compound, space group, system, functional, remark, result
amorphous SiO₂ surface bearing 4.1 OH per square nanometre, -, "etch step (*O)2Si(OH)2 + H2O(g) → (*O)Si(OH)3 + *OH (H2O breaking the Si-O back bond), at a site where one Si atom starts bonded to O at 1.60, O at 1.63, O at 1.64, O at 1.64 Å, 1.45 nm² cell", rev-vdW-DF2//r2SCAN+rVV10, "r2SCAN+rVV10 missed its lab check on barriers; a higher saddle may lie on the way; one patch of a glass that a learned potential made; one site of one small amorphous model; the surface is metastable, as it has a lower form", E_a from the adsorbed state 1.19 eV; transition-state energy vs. reactants at infinite separation 0.65 eV
zinc blende GaSb, "F-43m, No. 216", "Ge-on-Ga substitution, charge +1, no free-carrier scattering, 1e20 defects/cm³", r2SCAN + T-matrix and Boltzmann transport, this method missed its lab check on dopants that give free carriers; the change in the bonds probably reaches beyond the atoms calculated, LTC at 300 K with the defect modelled solely by its mass difference ΔM 36.2 W/(m·K)
the gas-phase dissociative electron attachment e⁻ + GeMe2(NH2) → GeMe(NH2) + CH3⁻, -, -, B2GP-PLYP-D3(BJ)//ωB97X-D3(BJ), not checked against measurements, thermochemical threshold E_th(0 K) 1.51 eV
isolated system of two neutral osmium atoms, -, "lowest electronic state found, spin-unrestricted", scalar-relativistic CCSD(T), unlike r2SCAN's, N↑ − N↓ at 2 Å separation 2
a-InGaZnO (In:Ga:Zn = 2:1:1), -, "Zn atom (bonded to 4 O; 2.83 Å from the defect) at an O vacancy (charge 0; the missing O was bonded to 1 In, 1 Ga and 2 Zn; nearest metals In at 1.5 Å, Ga at 1.8 Å, Zn at 1.8 Å, Zn at 2.8 Å and Ga at 3.7 Å)", r2SCAN meta-GGA, not checked against measurements; a learned potential made the glass; with the core hole its sign may differ, "ΔE_B(Zn 1s, initial state) with respect to the pristine-film Zn average 0.18 eV; Zn 1s BE shift (initial state only, same atom, defective minus pristine) 0.08 eV"
CH₃O adsorbate layer on the mixed Mo–Si termination of tetragonal MoSi₂(110), -, 1.25 nm² cell, RPBE//rev-vdW-DF2, not checked against measurements, "mean formation energy per adsorbate at 0.8 per nm², referenced to CH₄(g), H₂O(g) and H₂(g) 0.97 eV; mean formation energy per adsorbate at 2.4 per nm², referenced to CH₄(g), H₂O(g) and H₂(g) 1.00 eV; mean formation energy per adsorbate at 4.0 per nm², referenced to CH₄(g), H₂O(g) and H₂(g) 1.08 eV; mean formation energy per adsorbate at 5.6 per nm², referenced to CH₄(g), H₂O(g) and H₂(g) 1.14 eV; mean formation energy per adsorbate at 6.4 per nm², referenced to CH₄(g), H₂O(g) and H₂(g) 1.20 eV; mean formation energy per adsorbate at 7.2 per nm², referenced to CH₄(g), H₂O(g) and H₂(g) 1.26 eV"
isolated Se adatom on a freestanding 2H-phase WSe₂ monolayer biaxially stretched by 2%, -, -, r2SCAN+rVV10, not checked against measurements, E^f[X^0] with μ_Se fixed at bulk elemental Se 1.41 eV; neutral-state formation energy at the W-rich chemical potential limit 2.20 eV; neutral-state formation energy at the Se-rich chemical potential limit 1.41 eV
self-trapped-hole peroxide state (q = +2) in a-In-Ga-Zn-O with In:Ga:Zn = 2:1:2, -, "on atoms within a few Å of an O site at the top of the valence band, originally bonded to In at 2.06 Å, In at 2.08 Å, Zn at 2.09 Å, Zn at 2.20 Å", HISS, "a learned potential made the glass; not checked against measurements, and a related check on crystals missed; one site in one model", (2+/0) charge transition level below the CBM 2.13 eV; (2+/0) charge transition level above the VBM 1.04 eV
amorphous-phase In₂O₃, -, "In atom (bonded to 5 O at 2.09 to 2.26 Å), defect-free, quenched sample 4", r2SCAN meta-GGA, "such values missed their lab check, which had only other elements; a learned potential made the glass", C_Q(¹¹⁵In) 152 MHz; asymmetry parameter η of the electric field gradient tensor 0.87
one Co adatom on strained Cu(111) (ε_xx = ε_yy = +1.5%), -, -, transition-state theory on r2SCAN+rVV10, "not checked against measurements; only a scale, as the barrier is under 3 kT", hopping rate per path in the easiest direction at 25 °C 4e+11 s⁻¹; hopping rate per path in the easiest direction at 100 °C 5.6e+11 s⁻¹; hopping rate per path in the easiest direction at 250 °C 8.3e+11 s⁻¹; hopping rate per path in the easiest direction at 400 °C 1e+12 s⁻¹
*CH₂NH₂ → *CHNH₂ + *H on the Al/Ir-terminated IrAl(110) facet, -, -, optB88-vdW//rev-vdW-DF2, not checked against measurements, ΔE of reaction with adsorbates at infinite separation -0.21 eV
monoclinic ZrO2, P21/c, "Cl migration by the vacancy mechanism, path: the lowest for long-range travel within one plane, on O's site, paired with a vacancy of O, charge +1", HSE06 hybrid DFT, not checked against measurements, migration barrier 2.60 eV
one Zn atom on free-standing monolayer h-BN with a Stone-Wales defect, -, where it lands from above, r2SCAN+rVV10, this method missed its lab check; the atom heals the defect, height relative to the layer mid-plane (negative below) 3.24 Å
gas-phase dissociation Cu(NMe2)2 → Cu(NMe2) + NMe2, -, -, B2GP-PLYP-D3(BJ)//ωB97X-D3(BJ), not checked against measurements, D_0 1.88 eV
the gas-phase dissociative electron attachment e⁻ + ClF5 → ClF4⁻ + F, -, -, B2GP-PLYP-D3(BJ)//ωB97X-D3(BJ), not checked against measurements, thermochemical threshold E_th(0 K) -3.92 eV
amorphous Si3N4 with 4.3 NH2 and 4.3 NH per nm², -, "reaction NH2* + butanal → N=C4H8* + H2O, 1.16 nm² cell, gas at 10 Pa", transition-state theory on ωB97M-V//r2SCAN+rVV10, r2SCAN+rVV10 missed its lab check on sticking probabilities; its edge-sharing tetrahedra may be unusually reactive; one patch of a glass that a learned potential made; the slab has a lower form; with estimated vibrations, "log₁₀ of the net reaction rate per surface site (s⁻¹) at 150 °C, side reactions ignored -13.5; log₁₀ of the net reaction rate per surface site (s⁻¹) at 250 °C, side reactions ignored -11.2; log₁₀ of the net reaction rate per surface site (s⁻¹) at 350 °C, side reactions ignored -9.7; log₁₀ of the net reaction rate per surface site (s⁻¹) at 450 °C, side reactions ignored -8.5"
pristine Ta(110), -, "ordered monolayer of the carboxylic acid C9H18O2 (R-COOH → RCOO* + ½ H2, R = octyl)", rev-vdW-DF2, "this kind of calculation missed its lab check; at one density or more, a carboxylate has bent over, and binds through its carbon too", "most stable coverage by energy per molecule (among 3.72, 4.35 and 5.21) 3.72 molecules/nm²"
precursor complex for the gas-phase Al(CH₃)₂Cl + SiH₂ → Al(SiH₂Cl)(CH₃)₂ insertion, -, singlet, PBE0-D3(BJ)//ωB97X-D3(BJ), not checked against measurements, enthalpy relative to the separated reactants at 298 K -143.8 kJ/mol
cubic diamond (C), -, "O–vacancy pair, charge -2, spin 1, about Cs symmetry, nucleus: C with 4 C at 1.54 to 1.55 Å, 2.43 Å from the atom with the most spin, mean of 2 alike", DD-PBE0 on HSE06 geometries, -, isotropic HFCC for ¹³C 15.6 MHz; anisotropic ¹³C HFC A_aniso (A∥ = A_iso + 2A_aniso) 1.93 MHz; Voronoi spin population of the atom 0.030 electrons
the gas-phase dissociation CoOBr2 → CoOBr + Br, -, -, CCSD(T)//ωB97X-D3(BJ), not checked against measurements; some of this molecule's thresholds have a large triples correction, D_0 1.37 eV
splitting of chemisorbed HCN into adsorbed CH and a nitrogen adatom on Si-terminated TaSi₂(10-12), -, -, rev-vdW-DF2, this method missed its lab check, reaction barrier measured from the adsorbed reactant 0.87 eV; E_TS relative to the gas-phase reactant -1.21 eV
gaseous Co(CO)2(NO)(NH3), -, -, PBE0-D3(BJ), -, distance from the central Co to the ligand C atom 1.796 Å; closest Co-N separation between the central atom and its ligands 1.685 Å; max. Co-N bond length (central atom to ligand) 2.096 Å; intrinsic atomic orbital charge on the central Co 0.73 e; central-atom Co charge from Bader charge analysis 0.78 e
InGaZnO4 (R3m) with Sn on 4% of the In sites (4.9×10²⁰ cm⁻³), -, "crystal with Ga and Zn in separate layers, periodic array of neutral dopants, at the undoped r2SCAN lattice, no spin-orbit coupling", TASK on r2SCAN geometries, the same calculation in HSE06 missed its lab check, calculated dopant-induced band-gap change ΔE_g between host-derived band edges -0.076 eV
"layered hexagonal GaN co-doped with 8.33 cat% Mg and 8.33 cat% Hf, held flat", -, "stress-free, one quasi-random Ga40Mg4Hf4N48 cell", r2SCAN+rVV10, -, cell volume normalized per cation site 22.73 Å3; axial ratio c/a 1.382
P in place of one Mo atom 2.4 Å below the Si-terminated Mo3Si(110) surface, -, -, BEEF-vdW on rescaled rev-vdW-DF2 geometries, the same calculation in rev-vdW-DF2 missed its lab check on pure metals, "substitution energy of P for Mo (P referenced to gas-phase PH₃ minus 3/2 H₂, Mo to solid Mo) 0.83 eV; energy change on moving the impurity to this site from an equivalent site 4.1 Å below the surface -0.03 eV"
4H-SiC, "P6₃mc, No. 186", "interstitial Ru, in its lowest form at each charge", r2SCAN meta-GGA, not checked against measurements, "relaxation volume ΔV_rel of the -1 charge state, Fermi energy at the valence band edge 18.8 Å3; relaxation volume ΔV_rel of the -1 charge state, Fermi energy at the conduction band edge 18.4 Å3; biaxial strain coefficient of the formation energy ((001) plane, tensile strain positive) in charge state -1, Fermi energy at the valence-band maximum -473 meV/%; lowest slope of formation energy vs. tensile strain among defect orientations, uniaxial stress along [100], charge -1, Fermi level at the valence band maximum -218 meV/%; max. dE_f/dε over orientations (uniaxial stress ∥ [100], tensile ε > 0, q = -1, E_F = E_VBM) -147 meV/%"
alpha-Al₂O₃, -, "Cd-on-Al substitution, charge -1", HSE06 (partly with r2SCAN force constants) + T-matrix, not checked against measurements; the defect's scattering is probably a little low; a weak resonance can come from the cell's size, frequency of resonant phonon scattering 3.4 THz
"InGaZnO₄ (amorphous, low density, 5.53 g/cm³)", -, "Ga atom (neighbours O at 1.84, 1.85 and 1.89 Å; H at 1.58 Å; nearest metal Zn at 3.01 Å; 1.58 Å from the defect) at an O vacancy holding one H (charge -1; as H on metal; the missing O was bonded to 2 In and 1 Ga; nearest metals Ga at 2.0 Å, In at 2.6 Å, In at 2.9 Å, Ga at 2.9 Å and Zn at 3.3 Å)", LAK on r2SCAN geometries, "such values missed their lab check; a learned potential made the glass; metals trap two of the electrons, and in HSE06 such forms are almost never as stable as charge +1; the sign means little, as η is near 1", ⁷¹Ga NMR quadrupolar coupling parameter C_Q -16.9 MHz; asymmetry parameter η of the electric field gradient tensor 0.97
first intermediate in the aqueous cleavage of the Si-O bond of Si(OH)3-OGa(OH)2(H2O) (a cluster model of a silicate of Ga) by water, -, "3 further explicit waters, in pure water, associative path; at this point: adduct", ωB97M-V/SMD//B3LYP-D4, -, Wiberg index of the scissile Si–O bond to the leaving group 0.52; IAO charge on the central Si atom 1.89 e; net atomic charge of the leaving O from IAO population analysis -0.84 e
non-crystalline In-Zn oxide of metal composition In:Zn = 2:1, -, "O atom (bonded to 3 In; 3.95 Å from the defect) at interstitial H (charge -1; as H on metal; nearest metals Zn at 1.6 Å, Zn at 1.7 Å, In at 3.0 Å, Zn at 3.3 Å and In at 3.4 Å)", HSE06 on r2SCAN geometries, such values missed their lab check; a learned potential made the glass; usually not the lowest form at this charge, ¹⁷O quadrupolar coupling constant C_Q 4.02 MHz
pseudomorphic tungsten on niobium (110), -, -, rev-vdW-DF2, the same calculation in r2SCAN+rVV10 missed its lab check on wetting, "formation energy per atom of monolayer 1 relative to the unstrained bulk metal (negative = wetting) 0.52 eV; incremental formation energy per atom of layer 2 vs. unstrained bulk metal 0.04 eV; incremental formation energy per atom of layer 3 vs. unstrained bulk metal 0.09 eV; first-monolayer wetting energy per unit area relative to the bulk metal (negative = wetting) 1.09 J/m^2; cohesive energy per atom of the first monolayer on the substrate, including film–substrate bonding, vs. free atoms (positive = bound) 8.21 eV; energy per atom to bury the first monolayer beneath the top substrate layer -0.52 eV"
HfO₂, "Pca2₁, No. 29", "interstitial H complexed with interstitial H, in its lowest form at each charge", DD-r2SCAN, not checked against measurements, "(0/2−) charge transition level above the VBM 4.51 eV; d(E_T − E_V)/dp, 0/-2 level 4 meV/GPa; d(E_C − E_T)/dp, 0/-2 level 7 meV/GPa"